Task: estimate the r²SCAN result for Cs₂CuMnCl₆ in C2/m.
Answer: formation energy from the elements -1.68 eV/atom

Q: What does PBEsol+DMFT at 600 K with a fixed double counting give for Mn2FeSe4 in I-42m (double counting: fixed, kelvin: 600)?
A: The magnetic-ion PDOS normalized to the total DOS at the poorer DMFT gap edge (0 when the gap is absent or determined by a wide band) is 0.0 %.

Q: What does GGA-PBEsol give for Ba2SrWO6 in P21/c?
A: The magnetic moment per atom is 0.00 μ_B/atom.

Q: What does r²SCAN give for tetragonal Cu₂CdGeSe₄?
A: The formation energy from the elements is -0.42 eV/atom.

Task: estimate the vdW-DF-cx result for TlSbP2Se6 in R3.
Answer: magnetic moment per atom 0.00 μ_B/atom

Q: What does r²SCAN give for NaNiTiF₇ in Imma?
A: The formation energy from the elements is -3.13 eV/atom.

Task: estimate the r²SCAN result for CsBH4S4 in I-4.
Answer: formation energy from the elements -0.55 eV/atom

Q: What does GGA-PBE give for CaMgGe in Pnma?
A: The formation energy from the elements is -0.58 eV/atom.

Task: estimate the r²SCAN result for a (1 0 1) slab of L10 TaIr.
Answer: workfunction 4.40 eV

Q: What does r²SCAN give for SnF4 in I41md?
A: The formation energy from the elements is -2.58 eV/atom.
In experiments on SnF4 (I4/mmm), the formation enthalpy is -1188 kJ/mol, or -2.463 eV/atom (298.15 K).

Task: estimate the optB86b-vdW result for CaSn₂P₂ in P6₃/mmc.
Answer: ρ_calc 3.96 g/cc and E_hull (compound itself excluded from the hull) 57 meV atom⁻¹

Q: What does r²SCAN give for Li2B11C3 in Cm (remark: the magnetic order is undecided)?
A: The magnetic moment per atom is 0.04 μ_B/atom.

Task: estimate the r²SCAN result for CuReO₄ in I4̄.
Answer: ρ_calc 3.83 g/cc, E_hull (compound itself excluded from the hull) 37 meV atom⁻¹ and cohesion energy 5.20 eV/atom
When CuReO4 (phase not stated) is measured, the density is 5.7 g/cm³.

Q: What does r²SCAN give for KBaLaTiO₅ in P4/nmm?
A: The ρ_calc is 5.16 g/cc and the cohesion energy is 5.92 eV/atom.

Task: estimate the PBE force theorem result for CuMn2Se4 in Fd-3m (transition: Curie).
Answer: Curie–Weiss temperature from the magnetic force theorem 226 K, magnon bandwidth from the magnetic force theorem 45 meV and spin-wave stiffness D from the magnetic force theorem 335 meV Å²

Task: estimate the r2SCAN+D4 result for Ti₄CCl₄ in P2/m.
Answer: magnetic moment per atom 0.00 μ_B/atom